Computed values

compound  symmetry  system  method  remark  result  measured
2H-SiC  P63mc  (10-10) surface, 10.7 Å film, hydrogen-capped  LDA  -  computed band gap 2.61 eV  bulk SiC (2H, P63mc): band gap 3.2 eV
Hf₃ZrO₈  P4̄2m, tetragonal  V_Hf⁰ (site 2 of 2), 24 atoms per supercell  GGA-PBEsol  doubtful  largest spin moment on one atom 0.605 μB  -
hexagonal Li3Sb  P63/mmc  neutral O interstitial, 24-atom cell  r²SCAN  -  computed widest gap near the Fermi level 0.632 eV; computed gap between filled and empty levels 0.632 eV  Li3Sb (hexagonal, P63/mmc): band gap 1.0 eV (n-type)
Pd₃CuSn₄  P3̄m1, trigonal  (101̄0) facet, slab thickness = 3.6 Å  optB88-vdW  doubtful: it includes the strain energy of another functional's geometry  surface energy 1.02 J/m²  -
ZrTaC₂  P4/mmm, tetragonal  -  MACE-MPA-0 (machine-learned potential)  -  volume 12.1 Å³ per atom  -
YPO4  -  (100) film, about 10 Å thick, with Se for the outermost O  PBE0@PBE  -  electron affinity 1.82 eV  -
Sc₃Hf₂ZrFeTe₂  Amm2, orthorhombic  -  MACE-MPA-0 (machine-learned potential)  -  volume 21.4 Å³ per atom  -
tin dioxide  P3₂21, trigonal  (0001) facet, slab thickness = 6.4 Å  optB88-vdW  doubtful: this method may have relaxed the cell to another structure than the given one  computed smallest direct gap 1.034 eV  bulk SnO2 (rutile, P42/mnm): band gap 3.6 eV (single crystal)